AlN(10$\bar{1}$0), outermost Al atoms each bonded to one NH$_{2}$, outermost N atoms each bonded to one H, reaction N-AlMe(OiPr)* + N2H4 → N-Al(OiPr)(NHNH2)* + CH4 (co-reactant's ligand exchange; following N-H* + AlMe2(OiPr) → N-AlMe(OiPr)* + CH4; the grafted Al is bonded to one N and one NH2 of the surface), surface cell area 0.93 nm² / HSE06-D3(BJ)//r2SCAN+rVV10 (remark: not checked against measurements) / precursor-state adsorption energy before reaction (negative = bound): -0.57 eV / reaction energy from separated reactants to separated products: -0.44 eV / best-site reaction energy including product desorption, from separated reactants to separated products (best of the sites found): -1.08 eV / energy of reaction from isolated reactants to adsorbed products, before any product desorbs: -0.68 eV / energy required to desorb the gaseous product: 0.25 eV
GaN(0001) with 0.75 ML Cl (relative to top-layer Ga), ligand transfer Cl* + Hacac → acac* + HCl, which hands acac to a top Ga atom (originally bonded to 3 N and 2 Cl), surface unit cell of 1.05 nm² / RPBE//r2SCAN+rVV10 (remark: not checked against measurements; the polar slab has an unscreened field) / adsorption energy of the unreacted molecule (negative = exothermic): 0.23 eV
Ge(100) (2×1) dimer surface, one OH and one H per dimer, OH on the same-side atom of successive dimers, reaction O-H* + SiCl4 → O-SiCl3* + HCl (first ligand exchange), surface cell area 1.28 nm² / ωB97M-V//r2SCAN+rVV10 (remark: not checked against measurements) / precursor-state adsorption energy before reaction (negative = bound): -0.59 eV / reaction energy from separated reactants to separated products: -0.71 eV / energy of reaction from isolated reactants to adsorbed products, before any product desorbs: -1.08 eV / energy required to desorb the gaseous product: 0.37 eV
otherwise H-covered 4H-SiC(11-20), reaction H(g) + CH3* → CH4(g) (abstraction by a radical) at a surface Si atom, a neighbouring C bears H, 1.07 nm² cell / HSE06-D3(BJ)//r2SCAN+rVV10 with a CCSD(T) cluster correction (remark: not checked against measurements) / precursor-state adsorption energy before reaction (negative = bound): -0.01 eV / reaction energy from separated reactants to separated products: -0.86 eV / energy of reaction from isolated reactants to adsorbed products, before any product desorbs: -1.02 eV / energy required to desorb the gaseous product: 0.15 eV
bare InAs(110), reaction SiH3(NiPr2) → SiH3* + NiPr2* (dissociative adsorption), 1.57 nm² cell / HSE06-D3(BJ)//r2SCAN+rVV10 (remark: not checked against measurements) / precursor-state adsorption energy before reaction (negative = bound): -0.99 eV / reaction energy ΔE, separated reactants → product: -0.32 eV / energy of reaction from isolated reactants to product, at the best site identified: -0.51 eV
dimerized Si(100)-(2×1) with one terminal Si-H bond per dimer atom, etch step (*Si)2(*SiH)SiH + HCl(g) → (*Si)(*SiH)SiHCl + *SiH (HCl breaking the Si-Si back bond; doped with P; P in place of a subsurface Si, two bonds from the site), 1.18 nm² supercell / rev-vdW-DF2//r2SCAN+rVV10 (remark: not checked against measurements; a state is metallic, and so sensitive to the k-mesh) / adsorption energy of the pre-reaction complex (negative if exothermic): -0.20 eV / ΔE$_{r}$ for the best of the sites examined (separated reactants to product): -0.20 eV
bare Ag(111), etch step CHF3(g) → CHF2 (on 1 Ag) + F (on 3 Ag) (CHF3 breaking its C-F bond), 1.15 nm² cell / rev-vdW-DF2//r2SCAN+rVV10 (remark: not checked against measurements) / adsorption energy of the unreacted molecule (negative = exothermic): -0.13 eV / ΔE$_{rxn}$ (separated reactants → product): 0.99 eV
In$_{0.5}$Ga$_{0.5}$As(110) (clean surface), etch step HF(g) → F (on 1 Ga) + H (on 1 As) (HF splitting its H-F bond, starting over Ga and As), 1.46 nm² supercell / HSE06-D3(BJ)//r2SCAN+rVV10 (remark: not checked against measurements; the alloy is an ordered stand-in) / adsorption energy of the pre-reaction complex (negative if exothermic): -0.51 eV / ΔE (separated reactants → product): -0.59 eV / ΔE of the same dissociation, separated reactants to lowest-energy product found, bonding not necessarily as in the equation: -0.83 eV
fluorinated alpha-Al$_{2}$O$_{3}$(0001), 15.3 F/nm², ligand transfer F* + SiFCl3 → Cl* + SiF2Cl2, which hands Cl to a top Al atom (originally bonded to 3 O and 3 F), surface unit cell of 1.37 nm² / ωB97M-V//r2SCAN+rVV10 (remark: not checked against measurements) / adsorption energy of the unreacted molecule (negative = exothermic): -0.32 eV / energy of reaction from isolated reactants to desorbed products, with the surface in its most stable structure found: 0.53 eV
α-cristobalite SiO$_{2}$(101) with 4.9 single Si-OH groups per nm², reaction O-Co(iPr-amd)* + N2H4 → O-Co(NHNH2)* + HiPr-amd (co-reactant's ligand exchange; following O-H* + Co(iPr-amd)2 → O-Co(iPr-amd)* + HiPr-amd; the grafted Co is bonded to one O and one OH of the surface; iPr-amd = N,N'-diisopropylacetamidinato), surface cell area 1.63 nm² / RPBE//r2SCAN+rVV10 (remark: not checked against measurements; the reference surface isn't in its lowest form; the reference surface relaxed to a lower form) / precursor-state adsorption energy before reaction (negative = bound): -0.52 eV / reaction energy from separated reactants to separated products: -0.26 eV / best-site reaction energy including product desorption, from separated reactants to separated products (best of the sites found): -0.18 eV / energy of reaction from isolated reactants to adsorbed products, before any product desorbs: -0.48 eV / energy required to desorb the gaseous product: 0.22 eV
hydroxylated bixbyite In$_{2}$O$_{3}$(111) with 3.4×10¹⁴ cm⁻² bridging OH groups, reaction OH* + EtOH → OEt* + H2O (surface group's replacement), surface cell area 1.78 nm² / RPBE//r2SCAN+rVV10 (remark: not checked against measurements) / precursor-state adsorption energy before reaction (negative = bound): -0.36 eV / reaction energy from separated reactants to separated products: 0.22 eV / energy of reaction from isolated reactants to adsorbed products, before any product desorbs: -0.19 eV / energy required to desorb the gaseous product: 0.41 eV
H-covered Ge(001)-2×1, reaction GaCH3(g) + H* → GaH(CH3)* (insertion in a surface bond) at a surface Sn atom next to Ge, 2.56 nm² cell / rev-vdW-DF2//r2SCAN+rVV10 (remark: not checked against measurements) / precursor-state adsorption energy before reaction (negative = bound): -0.40 eV / reaction energy ΔE, separated reactants → product: -1.38 eV